DFT results

amorphous Ga-Zn oxide (Ga:Zn = 1:5), Zn atom (bonded to 4 O at 1.93 to 2.03 Å) (the lower in coupling of 2 such), defect-free, quenched sample 3 / LAK on r2SCAN geometries (remark: such values missed their lab check; a learned potential made the glass) / ⁶⁷Zn NMR quadrupolar coupling parameter C_Q -17.8 MHz
non-crystalline In-Zn oxide of metal composition In:Zn = 1:3, Zn atom (bonded to 4 O; 2.47 Å from the defect) at interstitial H (charge +1; as a hydroxyl; nearest metals Zn at 2.4 Å, Zn at 2.5 Å, Zn at 2.7 Å, In at 2.8 Å and Zn at 3.0 Å) / HSE06 on r2SCAN geometries (remark: such values missed their lab check; a learned potential made the glass) / ⁶⁷Zn NMR quadrupolar coupling parameter C_Q 19.0 MHz